clean (111) surface of copper, reaction AlMe2(OiPr) → C5H12AlO* + H* (by C-H scission; AlMe2(OiPr) = isopropoxodimethylaluminium) at a full inhibitor layer of acetylacetone (enol) (bound by Hacac → C5H7O2* + ½ H2; 2.7 per nm²), supercell area of 1.48 nm² / rev-vdW-DF2//r²SCAN+rVV10 (remark: not checked against measurements; the inhibitors move aside, over an unknown barrier) / ΔETS (vs. separated reactants) 1.01 eV / activation energy Ea referenced to the adsorbed state 2.13 eV / ETS(inhibited) − ETS(uninhibited), each at its best site 1.36 eV / reaction energy with the products still adsorbed, referenced to the separated reactants -0.84 eV